Crystal & Space group & System & Theory & Result \\
\hline
Ir3B2 & Imma & -0.5% uniaxial strain along [001] & r2SCAN & D(E) averaged from about 0.2 eV below to about 0.2 eV above EF 0.336 states/eV per atom; strain energy per atom 0.454 meV atom⁻¹; uniaxial tensile stress (negative in compression) -2.297 GPa \\
Zr4Mo4SiGe3 & Pm & - & PET-OMAD-S (machine-learned potential) & ΔHf -0.7 eV atom⁻¹ \\
CrWRh10 & Cm & - & PBEsol & theoretical density 12.99 g/cm^3; mean NN distance 2.631 Å; a 5.386 Å; length of lattice vector b 8.597 Å; cell length c 7.114 Å; ∠(a, c) of the conventional cell 100.9 degrees \\
vanadium molybdenum boride (VMoB2) & P-1 & - & GAM & D(E) averaged from about 0.4 eV below to about 0.4 eV above EF 0.455 states/eV per atom \\
CdSbAs & P3m1 & - & PBEsol & elastic constant C33 77.88 GPa; elastic constant C44 32.55 GPa; Poisson's ratio from the Hill-averaged bulk and shear moduli 0.311; longitudinal wave speed cL in a polycrystal 3.483 km/s; S-wave velocity of the polycrystalline material 1.824 km/s; θD from the mean sound velocity 210.3 K \\
MgAg2SiSSe3 & Cm & - & PET-OMat-S (machine-learned potential) & B0 50 GPa \\
Zn4SeTe3 & Cmmm & - & r2SCAN & D(E) averaged from about 0.2 eV below to about 0.2 eV above EF 0.388 states/eV per atom \\
sodium indium arsenide (NaInAs) & C2/m & +0.5% biaxial strain in the (001) plane & PBEsol & calculated band gap Eg 0.0 eV \\